r2SCAN predicts that MoScC2 [P6_3/mmc] has a B_0 of 255 GPa. r2SCAN predicts that NiYGe2 [Cmcm] has a B_0 of 110 GPa. r2SCAN+rVV10 gives VBaN2I [C222_1] a B_0 of 37 GPa. r2SCAN predicts that GaCuLaBaO5 [Cc] has a B_0 of 109 GPa. r2SCAN gives osarsite (OsAsS) [P2_1/c] a B_0 of 184 GPa. r2SCAN gives BeGdB [P-6m2] a B_0 of 107 GPa. r2SCAN gives Be2B2O5 [C2/c] a B_0 of 119 GPa. r2SCAN+rVV10 predicts that AlPtCsO4 [Pmmn] has a B_0 of 89 GPa. r2SCAN+rVV10 predicts that BaSiN2 [Cmce] has a B_0 of 108 GPa. r2SCAN+rVV10 predicts that YGdSe2S [Cmcm] has a B_0 of 76 GPa. r2SCAN+U gives W9Fe2Cs3O30 [P1] a B_0 of 102 GPa. r2SCAN predicts that TiCrNaO4 [P2/c] has a B_0 of 84 GPa. r2SCAN gives Zr4C3O [Pm-3m] a B_0 of 234 GPa. r2SCAN predicts that Be2Ir2Th [I4/mmm] (no spin) has a B_0 of 148 GPa. r2SCAN+rVV10 predicts that Pb2Pt5O12 [R-3] has a B_0 of 55 GPa. r2SCAN predicts that TaAgS3 [Cmcm] has a B_0 of 93 GPa. r2SCAN gives AlMgNaF6 [P2_1] a B_0 of 62 GPa. r2SCAN predicts that Zn2Ir4CaGe2 [Immm] has a B_0 of 176 GPa. r2SCAN+U gives VFeO3 [Pna2_1] a B_0 of 201 GPa. r2SCAN+U predicts that BeMnB2O6 [R-3] has a B_0 of 197 GPa. r2SCAN predicts that RhCaSi [P4/nmm] (no spin) has a B_0 of 77 GPa. r2SCAN predicts that Os2Ce [Fd-3m] has a B_0 of 220 GPa. PBE gives YRe2Os2B4 [P-4] a B_0 of 258 GPa. r2SCAN predicts that ZnPt5Si [P4/mmm] has a B_0 of 227 GPa. PBE predicts that LiI [I-43m] has a B_0 of 10 GPa. In the lab, LiI (Fm-3m) shows a bulk modulus of 16.8 GPa (isothermal, static compression). r2SCAN predicts that Zn2IrCa [Cmcm] has a B_0 of 46 GPa. PBE gives calcite-type VBO3 [R-3c] a B_0 of 188 GPa. r2SCAN+rVV10 predicts that ScAuMgS3 [R3m] has a B_0 of 65 GPa. PBE gives Cu2MgDy [Fm-3m] a B_0 of 71 GPa. r2SCAN+rVV10 predicts that Sc2ClF5 [P2/m] has a B_0 of 42 GPa. r2SCAN+rVV10 predicts that RbP2N3Se [P2_1] has a B_0 of 43 GPa. PBE gives Pd2ZrIn [Fm-3m] a B_0 of 139 GPa.